Simulation summary

Compound & Case & Method & Remark & Result \\
\hline
NiCl2(10-14) slab & reaction NiI* + Cl* → Ni vacancy + NiClI(g) at a top Ni atom (originally bonded to 5 Cl), surface area of 1.44 nm² per cell & rev-vdW-DF2//r2SCAN+rVV10 & not checked against measurements & desorption energy of the volatile etch product 2.74 eV \\
CH3CHCH2_ad → CH3CHCH_ad + H_ad on IrSi (011) (Si-terminated, axes b < a < c) & - & rev-vdW-DF2 & not checked against measurements & reaction energy with each species adsorbed separately 0.19 eV \\
otherwise H-saturated Si(001)(2×1) containing rebonded SB steps & reaction Si2H6(g) → Si2H5* + H* (dissociative adsorption) at two neighbouring rebonded atoms at a step's foot (bare Ge and bare Ge), A = 4.73 nm² per surface cell & r2SCAN+rVV10 & - & Si-Ge bond length of the newly formed bond in the product 2.38 Å; H-Ge bond length of the newly formed bond in the product 1.54 Å \\
pair of neutral Kr and Os atoms in vacuum & lowest state found, E(AB) − E(A) − E(B) & scalar-relativistic CCSD(T) & not checked against measurements; lacks spin-orbit coupling, which matters here & interatomic potential at 3.25 Å 0.103 eV \\
free-standing slab model of the (010) surface of polar orthorhombic Pmn2_1 HfO2 containing 4 cation layers & indices in the a, b, c = 3.4, 5.1, 3.8 Å setting, adsorbate-free & r2SCAN+rVV10 & not checked against measurements; the k-mesh can miss a band edge & electron affinity from the bulk CBM, averaged over both surfaces 3.60 eV \\
substitutional defect In_W in an unsupported 2H-WSe2 sheet one monolayer thick & - & DFT-HSE06 & a charge is only barely stable & ground-state charge for electron chemical potential at midgap 0.00 e; highest thermodynamically stable charge state 1 e; smallest stable q (signed) -2 e \\
molybdenum interstitial in amorphous SiBCN with 8% hydrogen & q = +2, average of the lowest-energy sites of the cells & DFT-r2SCAN & the glass is a bond-switching model; charge or spin leaves the guest in some cells; the guest binds to a flaw of the glass in some cells & atoms-in-molecules (AIM) charge on Mo 1.41 e; M_tot 2 μB \\
Co adatom on Si-terminated fluorite CoSi2(111) & most stable bulk-truncated termination & RPBE + transition-state theory with r2SCAN vibrations & the same calculation in r2SCAN missed its lab check on pure metals' adatoms; the vibrations may not be converged with the k-points; a lower form of the defect may exist; the vibrations' electronic state is unsure; this ideal face wouldn't be stable in equilibrium & log10 D of the defect itself, not weighted by its concentration, in cm²/s at 300 °C -15.3; log10 of the mass-transfer surface diffusivity δ_s·D_s in cm^3/s at 100 °C, stoichiometric composition -40.3; log10 of the mass-transfer surface diffusivity δ_s·D_s in cm^3/s at 300 °C, stoichiometric composition -30.2; log10 of the mass-transfer surface diffusivity δ_s·D_s in cm^3/s at 400 °C, stoichiometric composition -27.4 \\
non-crystalline In-Ga oxide of metal composition In:Ga = 1:1 & Ga atom (bonded to 5 O; to 4 O without the defect; 3.80 Å from the defect) at an O vacancy holding one H (charge +1; as H on metal; the missing O was bonded to 2 In and 1 Ga; nearest metals In at 1.8 Å, In at 2.0 Å, Ga at 2.8 Å, In at 3.6 Å and Ga at 3.7 Å) & HSE06 on r2SCAN geometries & such values missed their lab check; a learned potential made the glass; includes a lasting rearrangement of the glass & quadrupole interaction constant C_Q of the ⁷¹Ga nucleus 18.5 MHz \\
F at the Σ5 (310)[001] symmetric tilt grain boundary in bcc W & interstitial, 3.15 solute atoms/nm² & DFT-r2SCAN & - & minimum F-W internuclear distance 2.12 Å; Bader charge on the fluorine solute -0.83 e; GB expansion along the plane normal, referenced to the clean GB 0.12 Å \\
clean Ru(0001) & reaction Hacac → acac* + H* (by O-H scission; Hacac = acetylacetone (enol)), A = 1.01 nm² per cell & r2SCAN+rVV10 & - & O–H separation at the saddle point for the bond that breaks 1.35 Å; lower bound on the magnitude of the imaginary vibrational frequency at the transition state 1346 cm-1 \\
low-density a-InGaZnO4 (ρ = 4.75 g/cm³) & In atom (bonded to 5 O; to 6 O without the defect; 3.07 Å from the defect) at an O vacancy (charge 0; the missing O was bonded to 2 In and 1 Ga; nearest metals In at 1.5 Å, Ga at 1.9 Å, Zn at 3.0 Å, In at 3.1 Å and Ga at 3.4 Å) & HSE06 on r2SCAN geometries & such values missed their lab check, which had only other elements; a learned potential made the glass; includes a lasting rearrangement of the glass & ¹¹⁵In quadrupolar coupling constant C_Q 268 MHz \\
a-SiC:H (42 at.% H, Si40C44H60) & one H2 molecule, at the bottleneck of one simulation cell, in a ring of 9 Si and 9 C, centered 1.65 Å from the nearest atom of the unperturbed glass, shortest contact H–H 1.85 Å & rev-vdW-DF2 on r2SCAN+rVV10 geometries & not checked against measurements; the glass is a bond-switching model & activation energy of permeability (peak of the lowest-barrier path across the glass, gas-phase reference) 0.82 eV; bottleneck energy of the easiest diffusion path through the glass, relative to the most stable site 1.00 eV \\
bond scission in adsorbed CH2N yielding HCN* + H* on the Ni/Si termination of NiSi(010) (Miller indices for b < a < c) & - & rev-vdW-DF2 & this method missed its lab check & activation barrier relative to the adsorbed reactant 1.05 eV \\
gas-phase reaction Ti(NMe2)3(OEt) → Ti(NMe2)3(OH) + C2H4 & - & ωB97M(2)//PBE0-D3(BJ) & not checked against measurements & enthalpy of reaction at 298 K 68.4 kJ mol⁻¹ \\
gas-phase dissociative electron attachment e⁻ + SiMeBr2 → SiMeBr + Br⁻ & - & CCSD(T)//ωB97X-D3(BJ) & not checked against measurements & minimum energy thermochemically required for the reaction at 0 K -0.68 eV \\